r2SCAN meta-GGA gives rhombohedral Zn₄SSeTe₂ [No. 160] a directional harmonic mean hole mass ⟨1/mh*⟩⁻¹ of 0.280 m₀.
mBEEF gives Pb2MgS3 [P-3m1] a directional harmonic mean hole mass ⟨1/mh*⟩⁻¹ of 0.258 m₀.
AM05 gives cubic Hf₃TiRh₄Bi₄ [No. 215] a directional harmonic mean hole mass ⟨1/mh*⟩⁻¹ of 0.348 m₀, a polycrystalline shear modulus in the Voigt-Reuss-Hill approximation of 53.71 GPa, a VRH Young's modulus of 142.8 GPa, a C11 of 215.1 GPa and a C12 of 101.8 GPa.
DFT (PBEsol) gives monoclinic Ga₂AlPAs₂ [No. 8] a directional harmonic mean hole mass ⟨1/mh*⟩⁻¹ of 0.190 m₀, a polycrystalline shear modulus in the Voigt-Reuss-Hill approximation of 44.52 GPa, a VRH Young's modulus of 111.5 GPa, a νH of 0.252 and a HV (empirical estimate) of 6.723 GPa.
r2SCAN meta-GGA gives trigonal ZrGe₂O₆ [No. 162] a directional harmonic mean hole mass ⟨1/mh*⟩⁻¹ of 1.918 m₀.
DFT (PBEsol) predicts that GaSc2AlN4 [Cm] has a directional harmonic mean hole mass ⟨1/mh*⟩⁻¹ of 0.436 m₀, a polycrystalline shear modulus in the Voigt-Reuss-Hill approximation of 138.7 GPa, a VRH Young's modulus of 342.8 GPa, a highest Γ-point phonon frequency of the simulation cell of 685.2 1/cm, an enthalpy of mixing ΔH_mix from the C2/m end members GaAl₃N₄ and GaSc₃N₄ of 50.82 meV atom⁻¹ and a νH of 0.236.
DFT (PBEsol) predicts that cubic PbZn₃S₄ [No. 215] has a directional harmonic mean hole mass ⟨1/mh*⟩⁻¹ of 0.817 m₀.
r2SCAN meta-GGA gives monoclinic Ga₃In₂P₄Sb [No. 8] a directional harmonic mean hole mass ⟨1/mh*⟩⁻¹ of 0.168 m₀.